Calculated properties

compound & symmetry & system & theory & remark & specific surface energy [J m⁻²] \\
\hline
Hf$_{3}$Y$_{5}$N$_{8}$ & R$\bar{3}$m, #166 & (01$\bar{1}$2)-oriented surface & r2SCAN meta-GGA & - & 1.35 \\
Bi$_{2}$ZnSr & I4/mmm, #139 & (118)-oriented surface & r2SCAN+rVV10 & - & 0.65 \\
Al$_{6}$Co & Cmcm, #63 & (201)-oriented surface, no spin & DFT (PBEsol) & - & 1.13 \\
sodium yttrium sulfide & R$\bar{3}$m, #166 & (10$\bar{1}$7)-oriented surface & r2SCAN+rVV10 & - & 0.68 \\
MnTi2S6 & P-31m & (0001) surface & r2SCAN meta-GGA & - & 0.04 \\
L12 trinickel silicide & - & (221)-oriented surface, no spin & r2SCAN meta-GGA & - & 2.42 \\
InZn$_{3}$AgS$_{5}$ & P1, #1 & (010)-oriented surface & r2SCAN meta-GGA & - & 0.38 \\
Au2AsP2 & C2/m & (010) surface & r2SCAN meta-GGA & - & 0.79 \\
V$_{5}$C$_{2}$ & C2/m, #12 & (15$\bar{2}$)-oriented surface & r2SCAN meta-GGA & - & 3.07 \\
SrRuSi2 & Cmcm & (110) surface & r2SCAN meta-GGA & perhaps lowered by a distortion & 1.02 \\
SrNi2Si & Pmmn & (001) surface, no spin & r2SCAN+rVV10 & - & 0.89 \\
HgCuAgSiSe$_{4}$ & I$\bar{4}$, #82 & (001)-oriented surface & r2SCAN meta-GGA & may be polar & 0.89 \\
Ce$_{3}$GeO$_{8}$ & I$\bar{4}$2m, #121 & (112)-oriented surface & r2SCAN meta-GGA & - & 1.03 \\
In$_{2}$Mn$_{2}$Ge & P$\bar{3}$m1, #164 & (0001)-oriented surface & r2SCAN meta-GGA & - & 0.77 \\
TbK$_{2}$Cl$_{5}$ & Pnma, #62 & (210)-oriented surface & r2SCAN meta-GGA & - & 0.22 \\
AlGa$_{2}$Mn$_{3}$ & Cmmm, #65 & (010)-oriented surface & r2SCAN meta-GGA & - & 1.33 \\
Ca3Ti2O7 & Cmc21 & (001) surface & r2SCAN+rVV10 & - & 1.32 \\
CoGa4Al & I4/mcm & (112) surface, no spin & r2SCAN meta-GGA & - & 1.08 \\
Al$_{8}$Cu$_{4}$Ca & I4/mmm, #139 & (100)-oriented surface & r2SCAN meta-GGA & - & 1.08 \\
AlFe$_{14}$Ti & Cmmm, #65 & (021)-oriented surface & r2SCAN meta-GGA & - & 2.43 \\
Os$_{3}$Co & Pm$\bar{3}$m, #221 & (111)-oriented surface, no spin & r2SCAN meta-GGA & - & 2.62 \\
Cu6Ag & Immm & (001) surface & r2SCAN meta-GGA & - & 1.35 \\
InPd$_{2}$Ca$_{2}$ & C2/c, #15 & (111)-oriented surface & r2SCAN meta-GGA & - & 0.97 \\
Ni$_{4}$Sc$_{3}$Si$_{4}$ & Immm, #71 & (001)-oriented surface, no spin & r2SCAN+rVV10 & - & 1.98 \\